| formula | space group | method | remark | energy of mixing from CdTe and CdSe in the P3121 structure [meV/atom] |
|---|---|---|---|---|
| Cd3TeSe2 | C2 | bond-order (force field) | doubtful: it relaxed to a cell whose proportions differ from the given one's by over 8% | 19.73 |